First-principles data

- In₄PAsBiSb (space group Pm): PET-MAD-S 1.6 (machine-learned potential) G_VRH 21.06 GPa, E_Hill 54.95 GPa, νH 0.305, isotropic aggregate VP 3.567 km s⁻¹, polycrystalline shear wave velocity 1.891 km s⁻¹, Debye temperature derived from elastic moduli 199.1 K
- ordered Cd₀.₆₂₅Zn₀.₃₇₅Se₀.₇₅Te₀.₂₅ (space group R3m): PET-MAD-S 1.6 (machine-learned potential) G_VRH 18.19 GPa, E_Hill 48.43 GPa, stiffness matrix element C11 72.97 GPa, stiffness matrix element C12 33.16 GPa, stiffness matrix element C13 32.33 GPa, stiffness matrix element C33 89.62 GPa
- HfMnIrSn (space group F-43m): MACE-MPA-0 (machine-learned potential) G_VRH 35.43 GPa, E_Hill 98.45 GPa, stiffness matrix element C11 153.6 GPa, stiffness matrix element C12 145.5 GPa, stiffness matrix element C44 99.52 GPa, νH 0.389
- ZnAt₂ (space group I-42d): PET-MAD-S 1.6 (machine-learned potential) (remark: doubtful: it relaxed to a cell whose proportions differ from the given one's by over 8%) G_VRH 6.74 GPa, E_Hill 17.19 GPa, stiffness matrix element C11 17.51 GPa, stiffness matrix element C12 7.58 GPa, stiffness matrix element C13 11.71 GPa, stiffness matrix element C33 20.63 GPa
- Cs₃SO₄H (space group P-43m): SevenNet-l3i5 (machine-learned potential) G_VRH 11.72 GPa, E_Hill 30.02 GPa, stiffness matrix element C11 37.83 GPa, stiffness matrix element C12 15.36 GPa, stiffness matrix element C44 12.05 GPa, νH 0.281
- ZrTaNi₂Au₂Al₂ (space group P3m1): PET-OMat-S (machine-learned potential) G_VRH 63.02 GPa, E_Hill 165.8 GPa, stiffness matrix element C11 235.3 GPa, stiffness matrix element C12 116.0 GPa, stiffness matrix element C13 100.0 GPa, stiffness matrix element C33 243.4 GPa
- Cr-Cu compound CrCu₅ (space group Cmmm): PET-OMat-S (machine-learned potential) G_VRH 49.09 GPa, E_Hill 130.5 GPa, νH 0.330, isotropic aggregate VP 4.818 km s⁻¹, polycrystalline shear wave velocity 2.428 km s⁻¹, Debye temperature derived from elastic moduli 351.2 K
- Lu₂SiSe (space group R-3m): PET-OMat-S (machine-learned potential) G_VRH 43.43 GPa, E_Hill 107.6 GPa, stiffness matrix element C11 113.8 GPa, stiffness matrix element C12 40.72 GPa, stiffness matrix element C13 44.95 GPa, stiffness matrix element C33 131.3 GPa
- C₆H₁₈B₃Cl₆N₃Si₃ (space group R3c): SevenNet-0+D3(BJ) (machine-learned potential) G_VRH 6.42 GPa, E_Hill 16.32 GPa, stiffness matrix element C11 25.01 GPa, stiffness matrix element C12 11.34 GPa, stiffness matrix element C13 5.81 GPa, stiffness matrix element C33 16.00 GPa
- V-Nb-Ti-Ru compound VNbTiRu₃ (space group P4mm): MACE-MPA-0 (machine-learned potential) G_VRH 74.54 GPa, E_Hill 200.9 GPa, stiffness matrix element C11 363.1 GPa, stiffness matrix element C12 131.3 GPa, stiffness matrix element C13 157.8 GPa, stiffness matrix element C33 356.7 GPa
- lanthanum iridium gallium silicide La₂Ir₄GaSi₃ (space group P-4m2): SevenNet-0 (machine-learned potential) G_VRH 27.82 GPa, E_Hill 78.58 GPa, stiffness matrix element C11 178.4 GPa, stiffness matrix element C12 121.0 GPa, stiffness matrix element C13 140.2 GPa, stiffness matrix element C33 198.1 GPa
- Ba2ZrO4 (space group I4/mmm), on the lattice of Ba2AlO4: r²SCAN G_VRH 65.88 GPa, E_Hill 179.8 GPa, stiffness matrix element C11 444.6 GPa, stiffness matrix element C12 136.9 GPa, stiffness matrix element C13 127.5 GPa
- Li-Mg-Cr-Pd compound Li₃MgCr₂Pd₁₈ (space group I4mm): SevenNet-0 (machine-learned potential) (remark: not the ground state) G_VRH 38.00 GPa, E_Hill 104.1 GPa, stiffness matrix element C11 200.4 GPa, stiffness matrix element C12 84.36 GPa, stiffness matrix element C13 119.5 GPa, stiffness matrix element C33 157.2 GPa
- YAl3O6 (space group R-3): MACE-MPA-0 (machine-learned potential) G_VRH 99.85 GPa, E_Hill 251.5 GPa, stiffness matrix element C11 384.1 GPa, stiffness matrix element C12 127.2 GPa, stiffness matrix element C13 66.42 GPa, stiffness matrix element C33 304.2 GPa
- CuPt-ordered InP₀.₅As₀.₅: GFN1-xTB (tight binding) G_VRH 19.43 GPa, E_Hill 52.63 GPa, ΔE relative to P3m1 -6.38 meV per atom, νH 0.354, empirical Vickers hardness estimate 2.934 GPa, isotropic aggregate VP 4.103 km s⁻¹
- Ir-Mn compound IrMn₈ (space group I4/mmm), on the lattice of IrNi8: SevenNet-l3i5 (machine-learned potential) G_VRH 86.36 GPa, E_Hill 238.7 GPa, stiffness matrix element C11 494.0 GPa, stiffness matrix element C12 168.4 GPa, stiffness matrix element C13 323.5 GPa, stiffness matrix element C33 465.9 GPa
- Mn-Ir-Ni-Ga compound Mn₂IrNi₃Ga₂ (space group P-4m2): SevenNet-l3i5 (machine-learned potential) G_VRH 50.50 GPa, E_Hill 135.5 GPa, stiffness matrix element C11 175.4 GPa, stiffness matrix element C12 99.28 GPa, stiffness matrix element C13 138.9 GPa, stiffness matrix element C33 217.8 GPa
- Sc2Cu (space group I4/mmm): PET-OMat-S (machine-learned potential) G_VRH 31.01 GPa, E_Hill 80.32 GPa, stiffness matrix element C11 95.93 GPa, stiffness matrix element C12 42.97 GPa, stiffness matrix element C13 55.37 GPa, stiffness matrix element C33 89.34 GPa
- Mn-Fe-Cd compound MnFeCd (space group Pnma): SevenNet-l3i5 (machine-learned potential) G_VRH 37.59 GPa, E_Hill 99.03 GPa, νH 0.317, isotropic aggregate VP 4.214 km s⁻¹, polycrystalline shear wave velocity 2.180 km s⁻¹, Debye temperature derived from elastic moduli 290.7 K
- LuOF (space group R-3m): SevenNet-0 (machine-learned potential) G_VRH 68.20 GPa, E_Hill 176.3 GPa, stiffness matrix element C11 248.7 GPa, stiffness matrix element C12 104.8 GPa, stiffness matrix element C13 98.27 GPa, stiffness matrix element C33 187.7 GPa
- C₁₂H₁₀Br₂CdN₂O₄ (space group P-1): rVV10 G_VRH 5.79 GPa, E_Hill 15.56 GPa, νH 0.344
- magnesium iridium fluoride MgIrF₆ (space group R-3): SevenNet-0 (machine-learned potential) G_VRH 24.85 GPa, E_Hill 55.48 GPa, stiffness matrix element C11 48.33 GPa, stiffness matrix element C12 -5.10 GPa, stiffness matrix element C13 20.95 GPa, stiffness matrix element C33 69.11 GPa
- Hg₂ZnSTe₂ (space group I-4m2): PET-MAD-S 1.6 (machine-learned potential) G_VRH 18.60 GPa, E_Hill 49.29 GPa, stiffness matrix element C11 77.38 GPa, stiffness matrix element C12 22.90 GPa, stiffness matrix element C13 40.02 GPa, stiffness matrix element C33 61.75 GPa
- cesium potassium molybdenum fluoride Cs₂KMoF₆ (space group Fm-3m): r²SCAN G_VRH 18.66 GPa, E_Hill 48.38 GPa, stiffness matrix element C11 84.10 GPa, stiffness matrix element C12 17.45 GPa, stiffness matrix element C44 12.39 GPa, highest spin moment of any atom 2.567 Bohr magnetons
- zirconium molybdenum tin sulfide ZrMoSn₂S₈ (space group C2/m): MACE-MPA-0 (machine-learned potential) G_VRH 21.76 GPa, E_Hill 54.11 GPa, νH 0.244, isotropic aggregate VP 3.977 km s⁻¹, polycrystalline shear wave velocity 2.315 km s⁻¹, Debye temperature derived from elastic moduli 268.0 K
- Ca-Au-Bi compound CaAuBi (space group P4/nmm): PET-OMat-S (machine-learned potential) G_VRH 9.83 GPa, E_Hill 27.20 GPa, stiffness matrix element C11 58.50 GPa, stiffness matrix element C12 16.74 GPa, stiffness matrix element C13 36.18 GPa, stiffness matrix element C33 67.01 GPa
- ordered ScTa₀.₅Nb₀.₅O₄ (space group P2): SevenNet-l3i5 (machine-learned potential) G_VRH 63.94 GPa, E_Hill 170.4 GPa, νH 0.332, isotropic aggregate VP 6.711 km s⁻¹, polycrystalline shear wave velocity 3.364 km s⁻¹, Debye temperature derived from elastic moduli 490.1 K
- Fe7Co (space group I4/mmm): SevenNet-0 (machine-learned potential) G_VRH 45.80 GPa, E_Hill 118.2 GPa, stiffness matrix element C11 235.0 GPa, stiffness matrix element C12 -11.00 GPa, stiffness matrix element C13 75.53 GPa, stiffness matrix element C33 107.9 GPa
- ZnTaNi2 (space group P4/mmm): PET-OMat-S (machine-learned potential) G_VRH 64.76 GPa, E_Hill 172.4 GPa, stiffness matrix element C11 241.6 GPa, stiffness matrix element C12 140.2 GPa, stiffness matrix element C13 143.0 GPa, stiffness matrix element C33 201.2 GPa
- MgB₂GeN₄ (space group I-42m): PET-MAD-S 1.6 (machine-learned potential) G_VRH 146.8 GPa, E_Hill 368.8 GPa, stiffness matrix element C11 364.6 GPa, stiffness matrix element C12 183.2 GPa, stiffness matrix element C13 178.9 GPa, stiffness matrix element C33 471.8 GPa
- ordered Zn₀.₅Hg₀.₅S₀.₂₅Se₀.₅Te₀.₂₅ (space group Amm2): MACE-MPA-0 (machine-learned potential) G_VRH 15.86 GPa, E_Hill 42.43 GPa, νH 0.338, isotropic aggregate VP 3.191 km s⁻¹, polycrystalline shear wave velocity 1.580 km s⁻¹, Debye temperature derived from elastic moduli 174.4 K
- Al₆NP₄As (space group P3m1): GFN1-xTB (tight binding) G_VRH 33.26 GPa, E_Hill 86.26 GPa, stiffness matrix element C11 123.2 GPa, stiffness matrix element C12 51.24 GPa, stiffness matrix element C13 37.91 GPa, stiffness matrix element C33 136.6 GPa